Computed values

Fe2Sr2BaN4 (space group Immm)
functional: r²SCAN
shortest Fe–N bond length: 1.73 angstrom
shortest Sr–N bond length: 2.61 angstrom
shortest Ba–N bond length: 2.80 angstrom